According to rMS-RPBEl, orthorhombic Al3B4P5As2 (space group No. 44) (+0.75% biaxial strain in the (010) plane) has an energy difference ΔE with respect to the unstrained lattice of 1.506 meV per atom and a mean in-plane stress (negative in compression) of 2.043 GPa.
At the r2SCAN level, cubic Mg2Ge (+2% biaxial strain in the (111) plane, other dimensions held) shows an energy difference ΔE with respect to the unstrained lattice of 7.057 meV per atom and a mean in-plane stress (negative in compression) of 2.624 GPa.
At the LDA level, hexagonal tin magnesium fluoride SnMg2F6 (space group No. 189) (-0.5% uniaxial strain along [0001]) shows an energy difference ΔE with respect to the unstrained lattice of 0.106 meV per atom and an applied uniaxial stress (σ > 0 for tension) of -0.392 GPa.
According to r2SCAN+rVV10, orthorhombic manganese aluminum boride Mn3AlB4 (space group No. 47) (+1% biaxial strain in the (001) plane) (remark: doubtful) has an energy difference ΔE with respect to the unstrained lattice of 1.595 meV per atom and a mean in-plane stress (negative in compression) of 3.367 GPa.
According to PET-MAD-S 1.6+D3(BJ) (machine-learned potential), monoclinic indium gallium aluminum arsenide In4GaAlAs6 (space group No. 8) (-0.8% biaxial strain in the (001) plane) has an energy difference ΔE with respect to the unstrained lattice of 1.235 meV per atom and a mean in-plane stress (negative in compression) of -0.969 GPa.
According to PET-OMAD-S (machine-learned potential), monoclinic La2Ni4Sb2CN (space group No. 12) (+1.5% uniaxial strain along [010]) has an energy difference ΔE with respect to the unstrained lattice of 1.670 meV per atom and an applied uniaxial stress (σ > 0 for tension) of 2.171 GPa.
According to r2SCAN, orthorhombic cesium lead telluride Cs2PbTe2 (space group No. 72) (+2.4% biaxial strain in the (001) plane) has an energy difference ΔE with respect to the unstrained lattice of 4.370 meV per atom and a mean in-plane stress (negative in compression) of 0.560 GPa.
According to GFN1-xTB (tight binding), monoclinic Pb3CdSeTe3 (space group No. 8) (+3% biaxial strain in the (001) plane, other dimensions held) has an energy difference ΔE with respect to the unstrained lattice of 24.76 meV per atom and a mean in-plane stress (negative in compression) of 4.122 GPa.
According to PBEsol, hexagonal SiO2 (space group No. 182) (-1.6% uniaxial strain along [11-20]) (remark: doubtful: the cell's symmetry or starting geometry may have kept it from a lower structure) has an energy difference ΔE with respect to the unstrained lattice of 1.159 meV per atom.
At the MACE-MPA-0+D3(BJ) (machine-learned potential) level, orthorhombic ordered Zn0.5Cd0.5S0.25Se0.25Te0.5 (space group No. 38) (-1.6% biaxial strain in the (001) plane) shows an energy difference ΔE with respect to the unstrained lattice of 1.956 meV per atom and a mean in-plane stress (negative in compression) of -0.720 GPa.
At the PET-OMat-S (machine-learned potential) level, Mg4Pt2Ag (space group R-3m) (-2.4% biaxial strain in the (0001) plane, other dimensions held) shows an energy difference ΔE with respect to the unstrained lattice of 13.87 meV per atom and a mean in-plane stress (negative in compression) of -5.282 GPa.
At the r2SCAN+D3(BJ) level, rhombohedral tin bismuth selenide SnBiSe3 (space group No. 148) (+0.8% biaxial strain in the (0001) plane) shows an energy difference ΔE with respect to the unstrained lattice of 0.934 meV per atom and a mean in-plane stress (negative in compression) of 0.657 GPa.
At the r2SCAN level, tetragonal Bi2O2Te (space group No. 139) (+4.5% shear strain between [100] and [001]) shows an energy difference ΔE with respect to the unstrained lattice of 3.063 meV per atom and a shear component of the stress tensor of 1.105 GPa.
At the PET-OMAD-S (machine-learned potential) level, orthorhombic lanthanum rhodium germanide La3Rh4Ge4 (space group No. 71) (-3% biaxial strain in the (001) plane) shows an energy difference ΔE with respect to the unstrained lattice of 15.47 meV per atom and a mean in-plane stress (negative in compression) of -4.651 GPa.
According to PET-MAD-S 1.6 (machine-learned potential), cubic barium magnesium lead oxide Ba6MgPbO2 (space group No. 225) (+1% biaxial strain in the (001) plane) has an energy difference ΔE with respect to the unstrained lattice of 1.347 meV per atom and a mean in-plane stress (negative in compression) of 0.652 GPa.
According to MACE-MPA-0 (machine-learned potential), trigonal intermetallic CoAuCuBi3 (space group No. 164) (-2.4% biaxial strain in the (11-20) plane, other dimensions held) has an energy difference ΔE with respect to the unstrained lattice of 13.54 meV per atom and a mean in-plane stress (negative in compression) of -4.306 GPa.